First-principles data

orthorhombic MgCoB4 in Cmmm by r2SCAN -> density 4.16 g/cm³, energy above competing phases 8 meV/atom, cohesive energy 5.44 eV/atom, states at Fermi level 0.13 per eV per atom
cubic Zn3Ni13O16 in Im-3m by harmonic phonons (r²SCAN+U, with PBEsol+U's Born charges) -> lowest optical phonon at Γ (negative if imaginary) by r2SCAN+U 157 cm⁻¹, highest phonon at Γ without the LO shift by r2SCAN+U 530 cm⁻¹, lowest phonon among the waves that double the cell (negative if imaginary) by r2SCAN+U 100 cm⁻¹, most imaginary phonon (negative, or 0 if there is none) by r2SCAN+U 0 cm⁻¹, top of the phonon spectrum by r2SCAN+U 568 cm⁻¹, mean phonon frequency by r2SCAN+U 315 cm⁻¹